## CdAgCsSe2 (Cmme, no. 67)
HSE06 results
calculated minimum direct band gap: 2.84 eV

## AgRbO (I4/mmm, no. 139)
HSE06 results
calculated bandgap: 2.89 eV

## BiRb2Cs2H (Cmc21, no. 36)
r2SCAN+rVV10 results
magnetic moment: 0.00 μB per atom

## GaTaCl6 (R3)
r2SCAN+rVV10 results
calculated minimum direct band gap: 2.10 eV

## Sc2TiTaN5 (Cm)
PBEsol results
magnetic moment: 0.00 μB per atom

## Ru2LaP2 (I4/mmm, no. 139), NM calculation
r2SCAN results
crystal density: 7.53 g/cc
atomization energy per atom: 5.81 eV per atom
DOS at EF: 0.54 per eV per atom

## AgI (Fm-3m)
HSE06 results
calculated bandgap: 1.77 eV
measured: AgI (phase not stated): band gap 2.8 eV (direct)

## Sr2MgB2O6 (C2/m, no. 12)
r2SCAN+rVV10 results
crystal density: 4.29 g/cc
E_compound − E_competing phases: -35 meV per atom
atomization energy per atom: 6.33 eV per atom

## BeBaSi2Te6 (C2, no. 5)
HSEsol results
heat of formation: -0.45 eV per atom

## NaNi2AlO6 (P312)
r2SCAN+rVV10 results
magnetic moment: 0.00 μB per atom

## Mn2NaKP2 (P4/nmm, no. 129)
r2SCAN results
atomic volume: 20.8 Å3/atom

## Cs5SbS4 (P1)
r2SCAN+rVV10 results
magnetic moment: 0.00 μB per atom

## Be2PdNi2 (I4/mmm, no. 139)
r2SCAN results
magnetic moment: 0.00 μB per atom

## rubidium hydroxide (Amm2, no. 38)
r2SCAN+rVV10 results
heat of formation: -1.42 eV per atom
measured: RbOH (P21/m): formation enthalpy -101.3 kcal/mol (298 K)

## CoFe2As (F-43m, no. 216)
r2SCAN results
calculated bandgap: 0.00 eV

## PdNiO3 (R-3, no. 148)
HSE06 results
calculated bandgap: 2.61 eV